DFT results

We ran r²SCAN on Y<sub>2</sub>Ir<sub>3</sub>CuGe<sub>4</sub> [P-4m2, no. 115] and found that its distance between the nearest iridium and germanium atoms is 2.41 Å, its distance between the nearest copper and germanium atoms is 2.48 Å and its distance between the nearest yttrium and iridium atoms is 3.19 Å.
We ran r²SCAN on Ba<sub>2</sub>Pt<sub>2</sub>Au [Immm, no. 71] and found that its NN Pt–Pt separation is 2.81 Å, its distance between the nearest platinum and gold atoms is 2.83 Å and its distance between the nearest barium and platinum atoms is 3.23 Å.
When TlSrPuCl<sub>6</sub> [P-31c, no. 163] is calculated with r2SCAN+rVV10, the distance between the nearest plutonium and chlorine atoms is 2.73 Å, the distance between the nearest strontium and chlorine atoms is 2.89 Å and the distance between the nearest thallium and chlorine atoms is 3.17 Å.
We ran r²SCAN on MnPd<sub>12</sub>Cu<sub>6</sub> [R-3, no. 148] and found that its distance between the nearest palladium and copper atoms is 2.65 Å, its NN Pd–Pd separation is 2.66 Å and its distance between the nearest manganese and palladium atoms is 2.73 Å.
We ran r2SCAN+rVV10 on Ba<sub>3</sub>Cd<sub>2</sub>Sb<sub>4</sub> [C2/m, no. 12] and found that its NN Sb–Sb separation is 2.82 Å, its distance between the nearest cadmium and antimony atoms is 2.92 Å and its distance between the nearest barium and antimony atoms is 3.45 Å.
We ran r2SCAN+rVV10 on Tl<sub>2</sub>CdTiO<sub>4</sub> [Pmn2<sub>1</sub>, no. 31] and found that its distance between the nearest titanium and oxygen atoms is 1.81 Å, its distance between the nearest cadmium and oxygen atoms is 2.16 Å and its distance between the nearest thallium and oxygen atoms is 2.45 Å.
We ran r2SCAN+rVV10 on Sr<sub>4</sub>SbAs<sub>2</sub> [I-42d, no. 122] and found that its distance between the nearest strontium and arsenic atoms is 3.12 Å and its distance between the nearest strontium and antimony atoms is 3.27 Å.
We ran r²SCAN on UPTe [I4/mmm, no. 139] and found that its distance between the nearest uranium and phosphorus atoms is 2.81 Å and its distance between the nearest uranium and tellurium atoms is 3.18 Å.
We ran r2SCAN+rVV10 on Cs<sub>2</sub>Cd<sub>2</sub>Po<sub>2</sub>S [C2/m, no. 12] and found that its distance between the nearest cadmium and sulfur atoms is 2.49 Å, its distance between the nearest cadmium and polonium atoms is 2.95 Å and its distance between the nearest cesium and sulfur atoms is 3.41 Å.
We ran r2SCAN+U+rVV10 on CsAgFeCl6 [C2] and found that its distance between the nearest iron and chlorine atoms is 2.30 Å, its distance between the nearest silver and chlorine atoms is 2.45 Å and its distance between the nearest cesium and chlorine atoms is 3.40 Å.
When Gd2MoO3(SeO3)3 [P-1] is calculated with r²SCAN, the distance between the nearest selenium and oxygen atoms is 1.67 Å, the distance between the nearest molybdenum and oxygen atoms is 1.74 Å and the distance between the nearest gadolinium and oxygen atoms is 2.33 Å.
We ran r²SCAN on SrPd<sub>2</sub>Si<sub>2</sub> [P4/nmm, no. 129] and found that its distance between the nearest palladium and silicon atoms is 2.47 Å and its distance between the nearest strontium and palladium atoms is 3.27 Å.
When C<sub>24</sub>H<sub>12</sub>B<sub>2</sub>N<sub>4</sub>S<sub>4</sub> [P-1, no. 2] is calculated with r2SCAN+rVV10, the distance between the nearest carbon and hydrogen atoms is 1.08 Å, the distance between the nearest carbon and nitrogen atoms is 1.16 Å, the NN C–C separation is 1.35 Å, the NN B–B separation is 1.67 Å and the distance between the nearest carbon and sulfur atoms is 1.75 Å.
When GeSeCl2 [Pnna] is calculated with r2SCAN+rVV10, the distance between the nearest germanium and chlorine atoms is 2.14 Å and the distance between the nearest germanium and selenium atoms is 2.35 Å.
When Zn2MnPN4 [I-42m] is calculated with r²SCAN, the distance between the nearest phosphorus and nitrogen atoms is 1.65 Å, the distance between the nearest manganese and nitrogen atoms is 2.01 Å and the distance between the nearest zinc and nitrogen atoms is 2.01 Å.
When HgGeI<sub>2</sub> [R3m, no. 160] is calculated with r2SCAN+rVV10, the distance between the nearest germanium and iodine atoms is 2.99 Å and the distance between the nearest mercury and iodine atoms is 3.83 Å.
When Mg2Rh5BeB2 [P4/mbm] is calculated with r²SCAN, the distance between the nearest rhodium and boron atoms is 2.14 Å, the distance between the nearest rhodium and beryllium atoms is 2.46 Å and the distance between the nearest magnesium and boron atoms is 2.52 Å.
When K<sub>2</sub>ReO<sub>4</sub> [C2/m, no. 12] is calculated with r²SCAN, the distance between the nearest rhenium and oxygen atoms is 1.78 Å and the distance between the nearest potassium and oxygen atoms is 2.69 Å.
We ran r²SCAN on Ti<sub>4</sub>In<sub>3</sub>Al [P4/mmm, no. 123] and found that its distance between the nearest titanium and aluminum atoms is 2.81 Å, its NN In–In separation is 2.94 Å and its NN Ti–Ti separation is 2.94 Å.
When PaNpVO6 [P-31c] is calculated with r2SCAN+U, the distance between the nearest vanadium and oxygen atoms is 2.03 Å, the distance between the nearest protactinium and oxygen atoms is 2.18 Å and the distance between the nearest neptunium and oxygen atoms is 2.28 Å.
We ran r2SCAN+rVV10 on Na<sub>2</sub>TlInSe<sub>4</sub> [I-4, no. 82] and found that its distance between the nearest indium and selenium atoms is 2.58 Å, its distance between the nearest thallium and selenium atoms is 2.66 Å and its distance between the nearest sodium and selenium atoms is 2.87 Å.
When Cs2Bi2USe6 [C2/m] is calculated with r2SCAN+rVV10, the distance between the nearest uranium and selenium atoms is 2.85 Å, the distance between the nearest bismuth and selenium atoms is 2.94 Å and the distance between the nearest cesium and selenium atoms is 3.59 Å.
We ran r²SCAN on Sr<sub>8</sub>Ag<sub>2</sub>Si [Cm, no. 8] and found that its distance between the nearest strontium and silver atoms is 3.18 Å and its distance between the nearest strontium and silicon atoms is 3.24 Å.
When K<sub>4</sub>V<sub>2</sub>O<sub>5</sub>Se<sub>2</sub> [C2/m, no. 12] is calculated with r²SCAN, the distance between the nearest vanadium and oxygen atoms is 1.66 Å, the distance between the nearest vanadium and selenium atoms is 2.30 Å and the distance between the nearest potassium and oxygen atoms is 2.69 Å.
When La<sub>2</sub>Ir<sub>4</sub>GeP<sub>3</sub> [P-4m2, no. 115] is calculated with r²SCAN, the distance between the nearest iridium and phosphorus atoms is 2.36 Å, the distance between the nearest iridium and germanium atoms is 2.43 Å and the distance between the nearest lanthanum and phosphorus atoms is 3.19 Å.
We ran r²SCAN on ScPtIn5 [P4/mmm] and found that its distance between the nearest platinum and indium atoms is 2.78 Å, its NN In–In separation is 3.06 Å and its distance between the nearest scandium and indium atoms is 3.14 Å.
We ran r²SCAN on LaNi<sub>2</sub>Au<sub>3</sub> [Imm2, no. 44] and found that its NN Ni–Ni separation is 2.59 Å, its distance between the nearest nickel and gold atoms is 2.60 Å and its distance between the nearest lanthanum and nickel atoms is 3.02 Å.
When Mg<sub>3</sub>Al<sub>8</sub> [C2/m, no. 12] is calculated with r²SCAN, the NN Al–Al separation is 2.87 Å and the distance between the nearest magnesium and aluminum atoms is 2.88 Å.
We ran r2SCAN+rVV10 on Pb<sub>2</sub>(C<sub>2</sub>O<sub>4</sub>)Br<sub>2</sub> [C2/m, no. 12] and found that its distance between the nearest carbon and oxygen atoms is 1.26 Å, its distance between the nearest lead and oxygen atoms is 2.51 Å and its distance between the nearest lead and bromine atoms is 3.11 Å.
We ran r²SCAN on TaRuRhCu [F-43m, no. 216] and found that its distance between the nearest ruthenium and copper atoms is 2.64 Å, its distance between the nearest tantalum and rhodium atoms is 2.64 Å and its distance between the nearest tantalum and ruthenium atoms is 2.64 Å.
We ran r²SCAN on Cs<sub>3</sub>AuF<sub>8</sub> [P6<sub>3</sub>mc, no. 186] and found that its distance between the nearest gold and fluorine atoms is 1.92 Å and its distance between the nearest cesium and fluorine atoms is 2.69 Å.
When Tm<sub>2</sub>CoGe<sub>2</sub> [C2/m, no. 12] is calculated with r²SCAN, the distance between the nearest cobalt and germanium atoms is 2.36 Å, the distance between the nearest thulium and germanium atoms is 2.88 Å and the distance between the nearest thulium and cobalt atoms is 2.90 Å.